First-principles data

| formula | symmetry | method | shear modulus [GPa] | Young modulus [GPa] |
|---|---|---|---|---|
| Nb₃ScO₆ | P-62m | DFT-r2SCAN | 103 | 259 |
| MoVScLuC₄ | P-6m2 | DFT-PBEsol | 154 | 378 |
| ReMo₂Si | P4₂/mmc | DFT-PBEsol | 128 | 336 |
| ordered In₀.₈₇₅Ga₀.₁₂₅Se | P6₃mc | DFT-r2SCAN | 12 | 29 |